We ran DFT-r2SCAN on Mn on Y's site in cubic Y2O3 in Ia-3 (in its lowest form at each charge) (remark: not checked against measurements) and found that its relaxation volume in charge state -1 with the Fermi level at the valence band maximum is -3.3 Å^3 and its relaxation volume in charge state -1 with the Fermi level at the conduction band minimum is -7.7 Å^3.
When the point defect Hg(Ga) in beta-gallium(III) oxide (in its lowest form at each charge) is calculated with DFT-HSE06 (remark: not checked against measurements), the relaxation volume ΔV_rel of the 0 charge state is 11.2 Å^3.
When the point defect Bi(Hf) in zircon-type hafnium orthosilicate (in its lowest form at each charge) is calculated with DD-r2SCAN (remark: not checked against measurements), the relaxation volume ΔV_rel of the 0 charge state is 7.3 Å^3.
We ran RPBE on Sb on Si's site in fluorite-type CoSi2 in Fm-3m (remark: not checked against measurements) and found that its relaxation volume is 10.7 Å^3, its slope of the defect formation energy versus biaxial strain in the (001) plane (tensile positive) is -85 meV/% and its strain derivative of the defect formation energy under uniaxial tension along [100] is -26 meV/%.
We ran DFT-HSE06 on C on O's site in HfO2 in Pca21 (in its lowest form at each charge) (remark: not checked against measurements) and found that its relaxation volume in charge state -2 with the Fermi level at the valence band maximum is 8.3 Å^3, its relaxation volume in charge state -2 with the Fermi level at the conduction band minimum is 5.5 Å^3, its biaxial strain coefficient of the formation energy ((001) plane, tensile strain positive) in charge state -2, Fermi energy at the valence-band maximum is -125 meV/% and its formation energy strain slope, uniaxial tension ∥ [100], q = -2, EF − E_VBM = 0 is 7 meV/%.
When the point defect Ru(Al) in Ru2Al3 in I4/mmm, No. 139 (site of multiplicity 2 and symmetry 4/mmm) is calculated with DFT-r2SCAN, the defect relaxation volume (125-site supercell) is 2.1 Å^3, the Bader net charge of the ruthenium atom in the antisite defect is -0.04 e and the Ru antisite magnetic moment is 1.49 μ_B.
When Sc on In's site at the intrinsic stacking fault on (111) in InAs in F-43m (charge 0) is calculated with r2SCAN (VASP), the relaxation volume far from the fault is -0.6 Å^3.
When the point defect Va(Sc) in cubic scandia (in its lowest form at each charge) is calculated with DFT-HSE06 (remark: not checked against measurements), the relaxation volume in charge state -3 with the Fermi level at the valence band maximum is 10.5 Å^3, the relaxation volume in charge state -3 with the Fermi level at the conduction band minimum is 6.6 Å^3, the biaxial strain coefficient of the formation energy ((001) plane, tensile strain positive) in charge state -3, Fermi energy at the valence-band maximum is -135 meV/%, the dE_f/dε for uniaxial stress ∥ [110] (ε > 0 in tension, q = -3, EF = E_VBM, min. over orientations) is -85 meV/% and the maximum strain derivative of the defect formation energy over orientations, uniaxial tension along [110], charge state -3, Fermi level at the VBM is -18 meV/%.
We ran DFT-HSE06 on O(C)-O(C) in 3C-silicon carbide in F-43m, No. 216 (in its lowest form at each charge) (remark: not checked against measurements) and found that its relaxation volume in charge state +2 with the Fermi level at the valence band maximum is 1.1 Å^3, its relaxation volume in charge state +2 with the Fermi level at the conduction band minimum is 0.3 Å^3, its (dE_f/dε_∥)_min over orientations, (001) biaxial strain, tension positive, q = +2, EF = E_VBM is -80 meV/%, its largest (most positive) strain derivative of the formation energy among defect orientations, (001) biaxial tension, charge state +2, Fermi level at the valence band maximum is 97 meV/%, its dE_f/dε for uniaxial stress ∥ [110] (ε > 0 in tension, q = +2, EF = E_VBM, min. over orientations) is -187 meV/% and its maximum strain derivative of the defect formation energy over orientations, uniaxial tension along [110], charge state +2, Fermi level at the VBM is 102 meV/%.
We ran DFT-r2SCAN on the point defect Cr(Al) in NiAl (nickel monoaluminide) in Pm-3m, No. 221 and found that its defect relaxation volume (216-site supercell) is 1.6 Å^3, its separation between the defect atom and its nearest Ni neighbour is 2.52 Å, its Bader net charge of the chromium atom forming the defect is 0.69 e and its on-site magnetic moment of the Cr point defect, component along the net moment of the supercell is 3.03 μ_B.
We ran DD-r2SCAN on C on Si's site next to Sn on Si's site in diamond cubic Si in Fd-3m (in its lowest form at each charge) and found that its relaxation volume ΔV_rel of the 0 charge state is -12.4 Å^3, its formation energy sensitivity to equibiaxial tensile strain in the (001) plane for the defect with charge 0, ∂E_form/∂ε is 97 meV/%, its strain sensitivity of the defect formation energy under [110] uniaxial tensile stress, signed minimum over orientations (q = 0) is 38 meV/% and its maximum ∂E_form/∂ε over orientations, uniaxial tension along [110] with lateral relaxation, charge state 0 is 52 meV/%.
We ran DFT-r2SCAN on vanadium (V, which isn't a vacancy) on Mo's site in Mo in Im-3m (remark: the same calculation in PBEsol missed its lab check) and found that its relaxation volume is -2.4 Å^3, its slope of the defect formation energy versus biaxial strain in the (110) plane (tensile positive) is 46 meV/% and its strain derivative of the defect formation energy under uniaxial tension along [100] is 21 meV/%.
We ran DD-r2SCAN on the point defect F(C) in cubic diamond (carbon) (in its lowest form at each charge) and found that its relaxation volume in charge state -1 with the Fermi level at the valence band maximum is 7.2 Å^3, its relaxation volume in charge state -1 with the Fermi level at the conduction band minimum is 6.4 Å^3, its biaxial strain coefficient of the formation energy ((001) plane, tensile strain positive) in charge state -1, Fermi energy at the valence-band maximum is -378 meV/%, its dE_f/dε for uniaxial stress ∥ [110] (ε > 0 in tension, q = -1, EF = E_VBM, min. over orientations) is -242 meV/% and its maximum strain derivative of the defect formation energy over orientations, uniaxial tension along [110], charge state -1, Fermi level at the VBM is -132 meV/%.
When interstitial Cu in bixbyite In2O3 in Ia-3 (in the lowest form on its migration path) is calculated with DFT-r2SCAN (remark: not checked against measurements), the relaxation volume in charge state +1 with the Fermi level at the valence band maximum is 11.7 Å^3 and the relaxation volume in charge state +1 with the Fermi level at the conduction band minimum is 17.1 Å^3.
When the point defect Cu(Si) in quartz (silicon dioxide) in P3_221, No. 154 (in its lowest form at each charge) is calculated with DFT-r2SCAN (remark: not checked against measurements), the relaxation volume in charge state -2 with the Fermi level at the valence band maximum is 12.1 Å^3 and the relaxation volume in charge state -2 with the Fermi level at the conduction band minimum is -17.7 Å^3.
When the point defect Ru(Sn) in cassiterite (stannic oxide) (in its lowest form at each charge) is calculated with DFT-HSE06 (remark: not checked against measurements), the relaxation volume in charge state +1 with the Fermi level at the valence band maximum is -5.4 Å^3 and the relaxation volume in charge state +1 with the Fermi level at the conduction band minimum is 3.4 Å^3.
We ran RPBE on Mg(Ru)-Va(Ru) in Ru (ruthenium metal) (in the lowest form on its migration path) (remark: a rival form or path lies close; the same calculation in PBEsol missed its lab check) and found that its relaxation volume is -0.9 Å^3.
When P on Si's site next to interstitial O in β-Si3N4 in P63/m (in its lowest form at each charge) is calculated with DFT-HSE06 (remark: the pair may not be bound; not checked against measurements), the relaxation volume in charge state +1 with the Fermi level at the valence band maximum is 3.6 Å^3, the relaxation volume in charge state +1 with the Fermi level at the conduction band minimum is 5.9 Å^3, the biaxial strain coefficient of the formation energy ((001) plane, tensile strain positive) in charge state +1, Fermi energy at the valence-band maximum is -147 meV/%, the dE_f/dε for uniaxial stress ∥ [100] (ε > 0 in tension, q = +1, EF = E_VBM, min. over orientations) is -167 meV/% and the maximum strain derivative of the defect formation energy over orientations, uniaxial tension along [100], charge state +1, Fermi level at the VBM is 31 meV/%.
When F(O)-N(O) in alpha-aluminum oxide (in its lowest form at each charge) is calculated with DFT-r2SCAN (remark: the pair may not be bound; not checked against measurements), the relaxation volume in charge state +2 with the Fermi level at the valence band maximum is 6.4 Å^3, the relaxation volume in charge state +2 with the Fermi level at the conduction band minimum is 22.3 Å^3, the biaxial strain coefficient of the formation energy ((001) plane, tensile strain positive) in charge state +2, Fermi energy at the valence-band maximum is -37 meV/%, the dE_f/dε for uniaxial stress ∥ [100] (ε > 0 in tension, q = +2, EF = E_VBM, min. over orientations) is -23 meV/% and the maximum strain derivative of the defect formation energy over orientations, uniaxial tension along [100], charge state +2, Fermi level at the VBM is 5 meV/%.
When the point defect Mg(Ta) in B1 tantalum monocarbide is calculated with RPBE (remark: not checked against measurements), the relaxation volume is -0.1 Å^3, the slope of the defect formation energy versus biaxial strain in the (001) plane (tensile positive) is 3 meV/% and the strain derivative of the defect formation energy under uniaxial tension along [100] is 1 meV/%.
We ran DFT-HSE06 on the point defect Cl(S) in zincblende zinc sulphide (in its lowest form at each charge) (remark: not checked against measurements) and found that its relaxation volume in charge state +1 with the Fermi level at the valence band maximum is 8.8 Å^3, its relaxation volume in charge state +1 with the Fermi level at the conduction band minimum is 18.9 Å^3, its biaxial strain coefficient of the formation energy ((001) plane, tensile strain positive) in charge state +1, Fermi energy at the valence-band maximum is -34 meV/% and its formation energy strain slope, uniaxial tension ∥ [110], q = +1, EF − E_VBM = 0 is -17 meV/%.
We ran DFT-HSE06 on the point defect Na(i) in anatase titania (in the lowest form on its migration path) (remark: not checked against measurements) and found that its relaxation volume in charge state +1 with the Fermi level at the valence band maximum is 7.2 Å^3 and its relaxation volume in charge state +1 with the Fermi level at the conduction band minimum is 6.9 Å^3.
When Al(Zr)-H(i) in monoclinic zirconium dioxide in P2_1/c, No. 14 (in its lowest form at each charge) is calculated with DFT-r2SCAN (remark: not checked against measurements), the relaxation volume in charge state -2 with the Fermi level at the valence band maximum is 1.8 Å^3, the relaxation volume in charge state -2 with the Fermi level at the conduction band minimum is 1.5 Å^3, the biaxial strain coefficient of the formation energy ((001) plane, tensile strain positive) in charge state -2, Fermi energy at the valence-band maximum is 66 meV/% and the formation energy strain slope, uniaxial tension ∥ [100], q = -2, EF − E_VBM = 0 is -101 meV/%.
When the point defect Si(i) in TiSi2 (titanium disilicide) in Fddd, No. 70 (Si-Si dumbbell on Si's site, lowest such form found, with a the shortest axis and c the longest) is calculated with DFT-r2SCAN, the defect relaxation volume (96-site supercell) is 17.8 Å^3 and the Q_Bader(Si_i) is -0.82 e.
When S trapped at a vacancy in Pd in Fm-3m (S next to 8 Pd) is calculated with DFT-r2SCAN (remark: run without spin, though r2SCAN would give the crystal moments; rough, from a coarse k-mesh), the relaxation volume is 2.0 Å^3.
When Si on Zn's site next to a vacancy of Zn in wurtzite ZnO in P63mc (in its lowest form at each charge) is calculated with HSEsol (remark: not checked against measurements), the relaxation volume in charge state +1 with the Fermi level at the valence band maximum is -0.3 Å^3, the relaxation volume in charge state +1 with the Fermi level at the conduction band minimum is 2.1 Å^3, the biaxial strain coefficient of the formation energy ((001) plane, tensile strain positive) in charge state +1, Fermi energy at the valence-band maximum is -30 meV/%, the dE_f/dε for uniaxial stress ∥ [100] (ε > 0 in tension, q = +1, EF = E_VBM, min. over orientations) is -33 meV/% and the maximum strain derivative of the defect formation energy over orientations, uniaxial tension along [100], charge state +1, Fermi level at the VBM is 14 meV/%.
When the point defect Ga(Nb) in Nb (niobium metal) in Im-3m, No. 229 is calculated with DFT-r2SCAN, the defect relaxation volume (216-site supercell) is -3.4 Å^3, the separation between the defect atom and its nearest Nb neighbour is 2.87 Å and the Bader net charge of the gallium atom forming the defect is -0.86 e.
When the point defect Al(i) in HfAl in Cmcm, No. 63 (in an open site, not as a dumbbell, lowest such form found) is calculated with DFT-r2SCAN, the defect relaxation volume (96-site supercell) is 20.2 Å^3.
We ran DFT-r2SCAN on Pt on Cu's site in CuAl2 in I4/mcm and found that its defect relaxation volume (192-site supercell) is 5.8 Å^3, its separation between the defect atom and its nearest Cu neighbour is 2.50 Å and its Bader net charge of the platinum atom forming the defect is -3.88 e.
We ran DFT-r2SCAN on the point defect Ga(Al) in Al (aluminum) (remark: the same calculation in PBEsol missed its lab check) and found that its relaxation volume is 0.8 Å^3, its slope of the defect formation energy versus biaxial strain in the (111) plane (tensile positive) is -6 meV/% and its strain derivative of the defect formation energy under uniaxial tension along [100] is -2 meV/%.
We ran DFT-r2SCAN on the point defect Va(Ni) in Ni5Al3 in Cmmm, No. 65 (site of multiplicity 4 and symmetry 2mm, with the a axis shorter than b) and found that its defect relaxation volume (128-site supercell) is -3.3 Å^3.
When In on Ni's site in Ni in Fm-3m is calculated with RPBE (remark: this method missed its lab check), the relaxation volume is 9.3 Å^3, the slope of the defect formation energy versus biaxial strain in the (111) plane (tensile positive) is -148 meV/% and the strain derivative of the defect formation energy under uniaxial tension along [100] is -30 meV/%.